Formula & Symmetry & Case & Functional & Work function [eV] & lab value \\
\hline
Y6GaSn2 intermetallic & P-62m & (10-10) face, 21.3 Å film & r2SCAN+SOC & 3.0 & - \\
ruthenium oxide (RuO2) & P4_2/mnm & (1 0 0) face, 4.5 Å film & GGA-PBEsol & 5.4 & RuO2 (P42/mnm): work function 4.95 eV (uniformly oxidised above 600 C) \\
Pd6NiAl2 & Fmmm & (001) surface, 12.0 Å film & HSE & 4.8 & - \\
Y6Ga2Al intermetallic & P-62m & (10-10) face, 13.5 Å film & HSE12s & 2.8 & - \\
palladium vanadium sulfide (Pd3V2S8) & - & P replacing S (P_S) (3-fold site) in a sheet, 12.5% P & optB86b-vdW & 6.5 & - \\
CdSb2 & P-3m1 & (0001) surface, 5.5 Å film & DFT-LDA & 4.1 & - \\
ReMoS2Te2 & Imm2 & (1 1 0) face, 5.0 Å film & vdW-DF-cx & 4.6 & - \\
RuNiCuAl2 intermetallic & I4mm & (1 1 0) face, 4.2 Å film & HSE & 4.8 & - \\